1. CuZn2AlTe4 (I-42m, No. 121): r2SCAN+rVV10 mean electron effective mass 0.15 m_e
2. MnCl3 (P-1, No. 2): r2SCAN+U+rVV10 mean electron effective mass 6.20 m_e
3. C6H10CdN4O8S2 (P2_1/c, No. 14): r2SCAN+rVV10 mean electron effective mass 3.20 m_e
4. ZrBr4 (C2/c, No. 15): r2SCAN+rVV10 mean electron effective mass 2.40 m_e
5. KHg2AlSe4 (I222, No. 23): r2SCAN+rVV10 mean electron effective mass 0.24 m_e
6. Sr2La3NpN6 (C2/m): r2SCAN mean electron effective mass 0.65 m_e
7. TlMgMnCl5 (C2/c, No. 15): r2SCAN+U+rVV10 mean electron effective mass 1.90 m_e
8. C6H14Cl2CuN6O4 (P2_1/c, No. 14): r2SCAN+rVV10 mean electron effective mass 33.00 m_e
9. PdRe2O8 (P-3, No. 147): r2SCAN+rVV10 mean electron effective mass 9.20 m_e
10. SrAc2H4S2 (I4/mmm, No. 139): r2SCAN mean electron effective mass 1.00 m_e
11. MgPaBr6 (C2/m): r2SCAN+rVV10 mean electron effective mass 9.10 m_e
12. Na3Am2(BO3)3 (Amm2, No. 38): r2SCAN mean electron effective mass 12.00 m_e
13. SrMg3SiN4 (I41/a): r2SCAN mean electron effective mass 0.35 m_e
14. KPrGeS4 (P2_1, No. 4): r2SCAN+rVV10 mean electron effective mass 1.20 m_e
15. AgHg2AsO4 (Pbam, No. 55): r2SCAN mean electron effective mass 0.28 m_e
16. Ba6Y2Co4O15 (P2/c, No. 13): r2SCAN+U mean electron effective mass 26.00 m_e
17. SrSbO2I (Cmcm, No. 63): r2SCAN mean electron effective mass 0.69 m_e
18. SrAl12O19 (P6_3mc, No. 186): r2SCAN mean electron effective mass 0.46 m_e
19. SrCu2GeS4 (C2, No. 5): r2SCAN mean electron effective mass 0.51 m_e
20. YO2 (P-1): r2SCAN mean electron effective mass 5.10 m_e
21. YbBi2O4Cl (P4/mmm): r2SCAN mean electron effective mass 33.00 m_e
22. CdGaBrCl4 (C2/m, No. 12): r2SCAN+rVV10 mean electron effective mass 0.54 m_e
23. lizardite-2H1 (Mg3Si2O5(OH)4): r2SCAN+rVV10 mean electron effective mass 0.52 m_e
24. Cs2Co2PtSe4 (Fmmm): r2SCAN+rVV10 mean electron effective mass 1.60 m_e
25. RbCdSbF6 (P3, No. 143): r2SCAN mean electron effective mass 2.10 m_e
26. Cs11Tl6Cl29 (C2/m, No. 12): r2SCAN+rVV10 mean electron effective mass 0.79 m_e
27. K3EuF7 (Cm, No. 8): r2SCAN mean electron effective mass 38.00 m_e
28. Bi6MgO8(SO4)2 (C2, No. 5): r2SCAN mean electron effective mass 0.65 m_e
29. Ca2LaBiO6 (R-3, No. 148): r2SCAN mean electron effective mass 1.00 m_e
30. Zn3MnS4 (Pmn2_1, No. 31): r2SCAN mean electron effective mass 0.40 m_e
31. ZrS2 (P6_3mc, No. 186): r2SCAN+rVV10 mean electron effective mass 0.78 m_e
32. Rb2U3TaO12 (C2/m, No. 12): r2SCAN+U mean electron effective mass 35.00 m_e